DFT results

Crystal; Case; Method; Remark; Result
reaction Al(CH3)3* → Al(CH3)2* + CH3* on Al/Sc-terminated Al3Sc(111) precovered with 8.6 Cl per nm²; 1.16 nm² cell; harmonic transition-state theory on r2SCAN+rVV10//rev-vdW-DF2; "the same calculation in rev-vdW-DF2 missed its lab check on clean surfaces' barriers; may be too fast, as any rise to the separated fragments isn't counted"; "log₁₀ of the forward rate constant k_f (s⁻¹) at 200 °C -1.2; log₁₀ of the forward rate constant k_f (s⁻¹) at 300 °C 0.8; log₁₀ of the forward rate constant k_f (s⁻¹) at 400 °C 2.3; log10 γ (reaction probability per gas-phase collision with the surface, no blocking by the layer, 300 °C) -11.5"
the reaction SiI2* → SiI* + I* on Si-terminated ZrSi2(021) (axes c < a < b); -; harmonic transition-state theory on r2SCAN+rVV10//rev-vdW-DF2; the same calculation in rev-vdW-DF2 missed its lab check on barriers; "log₁₀ of the forward rate constant k_f (s⁻¹) at 200 °C 11.4; log₁₀ of the forward rate constant k_f (s⁻¹) at 300 °C 11.6; log₁₀ of the forward rate constant k_f (s⁻¹) at 400 °C 11.7; 300 °C reverse rate constant per site at unit coverages, log10(k/s⁻¹) 1.2; log10 of the reactive sticking probability at 300 °C 0.0"